When EuNi₂P₂ (I4/mmm) is calculated with r²SCAN, the formation energy is -0.97 eV/atom.
We ran r²SCAN on LiScPtCd (F-43m) and found that its ratio of the DOS at E_F to the average DOS on the fuller side is 2.29 and its mean DOS on the fuller side of the Fermi level is 0.40 per eV per atom.
When HfNbBe2B2 (P63/mmc) is calculated with r²SCAN, the mass density is 8.12 g/cm^3, the cohesion energy is 6.15 eV/atom and the DOS at the Fermi level is 0.24 per eV per atom.
When MoPt₂ (Immm) (compare: mixture) is calculated with PBEsol against the same mixture, the PBEsol energy relative to the mixture of competing phases is -74 meV per atom.
When C₅H₈N₂BrCl (Cmcm) is calculated with r²SCAN+D4, the mass density is 1.79 g/cm^3.
When La₂SeS₂ (Pnma) is calculated with r²SCAN+D4, the volume is 25.9 A^3/atom.
We ran HSEsol on RbNa₂As (Pmmn) and found that its calculated minimum direct energy gap is 0.61 eV, its mass density is 2.77 g/cm^3 and its energy relative to competing phases is 10 meV per atom.
We ran r²SCAN on Tl₂Co₃Se₄ (Ibam) and found that its mass density is 6.88 g/cm^3, its energy relative to competing phases is 10 meV per atom and its cohesion energy is 3.50 eV/atom.
We ran r²SCAN on Sc₂Pt₃In (P-3m1) and found that its shear elastic modulus is 35 GPa and its E-modulus is 98 GPa.
We ran r²SCAN on Li₇Mg₂F₁₁ (P1) and found that its volume is 9.2 A^3/atom.
We ran HSE06 on lithium potassium sulfate (R3) and found that its calculated minimum direct energy gap is 7.12 eV, its mass density is 2.25 g/cm^3 and its energy relative to competing phases is 16 meV per atom. When KLiSO4 (P63) is measured, the density is 2.393 g/cm³.
We ran PBE on HfNiPH (Pnma) and found that its volume is 11.2 A^3/atom.
When MnThI₆ (R3) is calculated with r²SCAN+rVV10, the net magnetic moment μ is 0.00 μB/atom.
We ran r²SCAN on Tl₈V₂O₉ (R-3m) and found that its net magnetic moment μ is 0.00 μB/atom.
We ran r²SCAN on Sr₂AsF (P3m1) and found that its formation energy is -2.26 eV/atom.
When Rb₂K₂OF₂ (Cmmm) is calculated with r²SCAN, the net magnetic moment μ is 0.00 μB/atom.
We ran r²SCAN on Pd₂PbSn₃ (Fmm2) and found that its net magnetic moment μ is 0.00 μB/atom.
We ran an optimally tuned hybrid (PBE-based, with a spin-orbit correction) on Ba₇O₂H₇Cl₃ (R3m) and found that its calculated smallest vertical gap minus fundamental gap at the optimally tuned hybrid level is 1.08 eV.
We ran r²SCAN on NaRaSF (P4/nmm) and found that its net magnetic moment μ is 0.00 μB/atom.
We ran r²SCAN on BaPd₂Zn (R-3m) and found that its formation energy is -0.61 eV/atom.
When CaAu (Pnma) is calculated with PBE, the volume is 25.7 A^3/atom.
When Cs₂H₁₇ (Pmm2) is calculated with HSE06, the calculated bandgap is 3.40 eV.
We ran PBE on Li2FeS2 (P3m1) and found that its formation energy is -0.88 eV/atom.
We ran r²SCAN+rVV10 on CsPbAs (P3m1) and found that its bulk modulus B_0 is 25 GPa.
We ran r²SCAN on Cs34Sr7S24 (P1) and found that its formation energy is -1.46 eV/atom.
When K2ZnPdF6 (Fm-3m) is calculated with r²SCAN, the formation energy is -2.46 eV/atom.
When tetragonal lithium metaborate is calculated with derived from r²SCAN and from AFQMC on cohesion (with the RPA's size correction), the volumetric cohesive energy from auxiliary-field quantum Monte Carlo is 0.830 eV/Å³.
We ran optB86b-vdW on HgSe₂ (C2/m) and found that its volume is 28.1 A^3/atom.
We ran r²SCAN+U on Nd₂MnMoO₆ (P2₁/c) (remark: 4f levels left out) and found that its calculated minimum direct energy gap is 1.37 eV.
When La₃PrFe₄O₁₂ (Pm) is calculated with r²SCAN linear response, Monte Carlo, the AFM transition temperature T_N from linear-response J_ij is 658 K.
We ran r²SCAN+rVV10 on Cs₇Sn₂Cl₁₁ (Pmm2) and found that its formation energy is -1.99 eV/atom.
When Li4GaCr3O8 (P2/m) is calculated with r²SCAN+U, the calculated minimum direct energy gap is 3.61 eV.